DFT results

## single Ru adatom at a B step (with a triangular microfacet) of fcc Co(111)
RPBE results
distance to the nearest Co atom (at the step's foot): 2.45 Å
Bader charge (at the step's foot): -0.19 e
magnitude of its Hirshfeld spin moment (at the step's foot): 1.89 μB